[r2SCAN+rVV10//rev-vdW-DF2] the reaction Ru(CH3CH)* → Ru* + CH3CH* on Ru(0001) (remark: the same calculation in rev-vdW-DF2 missed its lab check): activation barrier relative to the adsorbed reactant = 0.38 eV
[HSE06 hybrid DFT] ordered In0.125Al0.875N [Cm], point defect Sb_Al, an ordered alloy, on the 2a site with 4 N neighbours at a mean 1.91 Å: most positive stable charge state = 2 e, lower end of the stable charge-state range = -1 e